According to PBEsol, Ag₄SrAs₂ (space group R3̄m) has a wavenumber of the lowest-lying optical phonon at the Brillouin zone centre (negative if imaginary) of 52.98 cm^-1.

At the PBE0 level, M-YTaO4 (space group C2/c) (+2% uniaxial strain along [100]) shows a wavenumber of the lowest-lying optical phonon at the Brillouin zone centre (negative if imaginary) of 106.1 cm^-1.